W on Zr's site in monoclinic ZrO2 in P21/c (charge 0, spin 1, about C1 symmetry, nucleus: Zr with 7 O at 2.06 to 2.26 Å, 3.45 Å from the atom with the most spin) was studied in HSE06, where its spin density integrated over the atom's Voronoi cell equals 0.006 electrons, its net s-electron spin within the atom's projector augmented-wave sphere equals 0.002 electrons and its Nd↑ − Nd↓ in the atom's PAW sphere equals 0.004 electrons. The interstitial-substitutional H-O pair, with O replacing Ni and displaced from the ideal lattice site, in nickel monosilicide in Pnma (MnP prototype, 96 atoms in the defect-free supercell) was studied in PBEsol on rescaled r2SCAN geometries (remark: not checked against measurements; may include binding to the vacancy beside O; only an order of magnitude, with no vibrational entropy), where its common logarithm of the equilibrium pair formation constant at 100 °C (pairs over the product of unbound solutes, each normalised per host atom, at infinite dilution) equals 6.0 and its common logarithm of the equilibrium pair formation constant at 400 °C (pairs over the product of unbound solutes, each normalised per host atom, at infinite dilution) equals 3.7. Within ωB97M-V/C-PCM//B3LYP-D4, the aqueous cleavage of the Si-O bond of Si(OH)3-OAl(OH)3⁻ (a cluster model of a silicate of Al) by water (helped by H3PO4) (3 further explicit waters, etchant at 1 mol/L, associative path) (remark: this method missed its lab check; in ωB97M-V/SMD it lies below a neighboring minimum, so is no barrier from that side; includes the metal's uptake of water; the metal may hold too few waters; forms with a further bridge, which can be much lower, were left out) is found to have an activation free energy ΔG‡ from the isolated reactants to TS1 at 25 °C (H transfer with formation of the Si-O bond) of 49.7 kJ/mol. the reaction ScCp2Cl* + Si* → ScCp2* + SiCl* on Sc/Si-terminated ScSi(010) (axes c < a < b) was studied in RPBE//rev-vdW-DF2 (remark: this method puts whole depositions too far uphill; a bond is so stretched that an adsorbate may be little more than its pieces), where its ΔEr (each adsorbed species calculated separately) equals 1.14 eV. Within r2SCAN, an O atom (bonded to 2 In and 2 Zn at 2.04 to 2.15 Å) in amorphous InZnO_x (In/Zn = 1/2) (non-defective cell, melt-quench realization 3) (remark: such values missed their lab check; a learned potential made the glass) is found to have an oxygen-17 quadrupolar coupling C_Q of 1.56 MHz and a quadrupolar asymmetry parameter ηQ of 0.26. Cl transfer to the surface (SiH3Cl* → SiH3* + Cl*) on the Si-terminated (112) slab of tetragonal WSi2 with a preadsorbed O layer of 12.9 atoms nm⁻² (surface cell area 1.24 nm²) was studied in harmonic transition-state theory on optB88-vdW//rev-vdW-DF2 (remark: the same calculation in rev-vdW-DF2 missed its lab check on clean surfaces' barriers; the surface itself rearranges; may include a further rebuilding of the surface), where its base-10 logarithm of the per-site reverse rate constant in s⁻¹ at 300 °C and unit coverages equals -5.3 and its log10 of the unblocked reaction probability per gas-surface encounter at 300 °C (no blocking by the layer) equals -12.8. a free-standing (111)-cut slab of CaF₂-type CeO2 (Fm-3m) containing 5 cation planes (surface oxygen replaced by chlorine (2 Cl per O), 1 O exchanged per side per 51 Å²) was studied in r2SCAN+rVV10 (remark: not checked against measurements), where its σ_surf along the 7.67 Å cell vector (tension-positive convention) equals 0.02 N/m, its in-plane surface stress normal to the 7.67 Å lattice vector (positive = tensile) equals 0.03 N/m and its absolute shear surface stress along the 7.67 Å lattice vector equals 0.00 N/m. The S–N complex (S_C–N_i) in 4H-carborundum (4H polytype, charge 0, spin 1/2, on the hexagonal site of C, about C1 symmetry, nucleus: C with 4 Si at 1.88 to 1.89 Å, 3.58 Å from the atom with the most spin) was studied in HSE06 (remark: this charge is never the stable one), where its isotropic ¹³C hyperfine coupling constant equals 27.1 MHz, its b(¹³C) (where A∥ = a + 2b) equals 0.19 MHz, its spin density integrated over the atom's Voronoi cell equals 0.005 electrons and its net s-electron spin within the atom's projector augmented-wave sphere equals 0.004 electrons. An O vacancy holding one H (charge 0; as H on metal; the missing O was bonded to 4 In; nearest metals In at 1.8 Å, In at 2.4 Å, In at 2.7 Å, In at 2.7 Å and Zn at 3.4 Å) in amorphous InZnO_x (In/Zn = 5/1) was studied in HSE06 on r2SCAN geometries (remark: not checked against measurements; a learned potential made the glass; it may ionize in a larger cell; this form is never the stable one in HSE06), where its RMS field spread σB of the whole In, Ga and H EPR hyperfine pattern about its center of gravity equals 371.1 mT, its root-mean-square width of the entire electron spin resonance spectrum arising from indium, gallium and hydrogen hyperfine interactions (neglecting the nucleus that broadens it most) equals 14.3 mT and its fractional spin participation ratio in a supercell of approximately 170 atoms equals 0.037. an O-vacancy center near the dielectric/semiconductor interface of HfO2/SiO2/s-Si0.75Ge0.25(001) (strained to Si) (1.3 Å inside the amorphous SiO2 layer from interface 1, the top (001) Si0.75Ge0.25 face, 2 Si neighbours bonded) was studied in HSE06 (remark: one site in one model; one charge is only metastable; not converged with the cell's size; this method missed its lab check; includes rebonding), where its configuration-coordinate difference ΔQ between the +2 and 0 charge states equals 17.6 amu^½ Å. Ge on Si's site next to Ge on Si's site in β-Si3N4 in P63/m (net spin 0 μB at charge 0 and 1 μB at charge -1) was studied in HISS (remark: one charge is never the lowest (negative U); the pair isn't bound at some charges; such values missed their lab check), where its vertical absorption energy for exciting an electron from the defect at charge -1 to the conduction band equals 2.19 eV and its photon energy of vertical emission on hole capture at charge -1, if radiative equals 4.43 eV. The reaction Hf-N + HCl → Hf-Cl + H-N of one molecule with one Hf-N bond in amorphous Hf2Si2O5N2 (at one 2.17 Å bond picked as typical, with the attacked Hf bonded to 3 N and 5 O, and the leaving N to 1 Si and 3 Hf at angles of 90°, 109° and 125° to the bond) was studied in PBE0-D3(BJ) on r2SCAN+rVV10 geometries (remark: the same calculation in r2SCAN+rVV10 missed its lab check on reaction energies; a learned potential made the glass; other bonds change too; the search is unsure in glasses with a metal; the molecule falls apart with no barrier; the attacked bond doesn't fully break), where its energy change on reaction, starting from the free gas and the gas-free glass (negative when favoured) equals 1.40 eV. osmium monosilicide in Pm-3m was studied in RPBE on rescaled r2SCAN geometries (remark: not checked against measurements), where its bulk Sharvin conductance per unit area in the [10-1] direction at room temperature equals 0.481 ×10¹⁵ S/m². Within r2SCAN+rVV10, the reaction Zn-O + HCl → Zn-Cl + H-O of one molecule with one Zn-O bond in amorphous ZnSnO3 (at one 2.1 Å bond picked as typical, with the attacked Zn bonded to 6 O, and the leaving O to 3 Zn and 1 Sn at angles of 89°, 107° and 148° to the bond, in the product) (remark: a learned potential made the glass; other bonds change too; the molecule falls apart with no barrier) is found to have a q_Bader(attacked Zn) of 1.32 e, a QTAIM charge of the leaving O atom of -1.31 e, a QTAIM charge of the molecule's Cl atom of -0.66 e and a Bader charge q(H) of the transferred atom of 0.67 e. the reactant complex of the gas-phase silylation Cu(iPr-amd) + SiH2Cl2 → Cu(SiHCl2) + HiPr-amd (singlet; HiPr-amd: N,N'-diisopropylacetamidine, iPr-amd: N,N'-diisopropylacetamidinate) was studied in ωB97X-D3(BJ), where its distance between the H and N atoms that become bonded in the reaction equals 3.23 Å and its hydrogen-nitrogen bond order from Mayer analysis for the bond that the reaction forms equals 0.00. The reaction Ge-Se + NH3 → Ge-NH2 + H-Se of one molecule with one Ge-Se bond in amorphous GeSe (at one 2.4 Å bond picked as typical, with the attacked Ge bonded to 2 Se and 2 Ge, and the leaving Se to 2 Ge at an angle of 96° to the bond, at the transition state) was studied in r2SCAN+rVV10 (remark: a learned potential made the glass; the highest of 2 saddles; the attacked bond doesn't fully break), where its q_Bader(attacked Ge) equals 0.67 e, its QTAIM charge of the leaving Se atom equals -0.35 e, its QTAIM charge of the molecule's N atom equals -1.34 e and its Bader charge q(H) of the transferred atom equals 0.05 e. Pt incorporated on the Hf sublattice (Pt_Hf) in ordered Hf0.5Zr0.5O2 in Pc (polar orthorhombic phase, Hf and Zr in alternate (001) planes, charge -1, spin 1/2, about C1 symmetry, nucleus: Hf with 7 O at 2.06 to 2.25 Å, 3.57 Å from the atom with the most spin) was studied in HSE06 (remark: hardly checked against measurements for such a metal; the isotropic part lacks core polarization), where its A_iso(¹⁷⁷Hf) equals -1.67 MHz and its dipolar ¹⁷⁷Hf hyperfine coupling constant T (A∥ = a_iso + 2T) equals 0.31 MHz. an interface-adjacent O vacancy for o-HfO2(100) on a-Al2O3 (o-HfO2, 0.8 Å from interface 1, 1×Al + 2×Hf coordination) was studied in HSE06 (remark: one site in one model), where its total spin magnetization in charge state -1 equals 1 μ_B, its smallest Al-Hf spacing across the vacancy for defect charge -1 equals 2.89 Å and its highest Hirshfeld atomic spin density, on Hf, q = -1 equals 0.29 μ_B. The reaction SnI2* + F* + SiI4(g) → SnI3* + SiFI3(g) at a top Sn atom (originally bonded to 6 F) on SnF4(001) (1.65 nm² cell) was studied in ωB97M-V//r2SCAN+rVV10 (remark: not checked against measurements; a state may be metastable), where its reaction energy of ligand uptake equals -0.46 eV. A Zn atom (bonded to 4 O; 3.33 Å from the defect) at an O vacancy (charge +2; the missing O was bonded to 4 Zn; nearest metals Zn at 1.9 Å, Zn at 2.0 Å, Zn at 2.3 Å, Zn at 2.4 Å and Ga at 2.9 Å) in amorphous GaZnO_x (Ga/Zn = 1/5) was studied in HSE06 on r2SCAN geometries (remark: such values missed their lab check; a learned potential made the glass; the sign means little, as η is near 1), where its C_Q(⁶⁷Zn) equals -17.3 MHz. [Hf(C6H10NO4)(OH)(H2O)2](aq) (distorted capped trigonal prismatic, singlet, ligand bound by 2 alcohol O, 1 amine N and 1 carboxyl O; ligand, in any protonation state: bicinate) was studied in ωB97M-V/SMD//B3LYP-D4 with no outer waters, where its greatest Hf–Ow Wiberg index among the water ligands equals 0.33. The reaction Cl* → Cl(g) (desorption of a radical) at a surface In atom on otherwise bare InP(110) (an adjacent P free of adsorbates, cell area 1.47 nm²) was studied in RPBE//r2SCAN+rVV10 (remark: not checked against measurements), where its calculated desorption energy equals 2.06 eV. Ir(C5H7O2)3 adsorbed on Si-modified Ir(211) (2.2 Si adatoms per nm²) (1.82 nm² cell, acac: acetylacetonate) was studied in optB88-vdW//rev-vdW-DF2 (remark: the same calculation in rev-vdW-DF2 missed its lab check on clean surfaces), where its E_ads (negative if bound) equals -2.95 eV and its ΔE_ads relative to the clean surface (positive = weaker adsorption) equals 0.38 eV. Within HSE06-D3(BJ)//r2SCAN+rVV10, the reaction H* + H* → H2(g) (recombinative desorption) at two top atoms that face each other across a trough (Ge-H and Ge-H) on Ge(110) surface covered with adsorbed hydrogen (1.36 nm² surface cell) (remark: r2SCAN+rVV10 missed its lab check on barriers) is found to have a ΔE‡ of 1.77 eV and a reverse barrier height with respect to the products in their adsorbed state of 0.08 eV.